Calculated properties

compound; case; method; remark; stable charge across the gap of Si0.75Ge0.25 [e]
C on Si's site near the interface of HfO2/SiO2 on Si0.75Ge0.25(001) strained to Si; 3.1 Å into Si0.75Ge0.25 from interface 1 (top (001) face of Si0.75Ge0.25, in contact with SiO2); TASK; "one site in one model; shallow levels aren't counted"; 0.00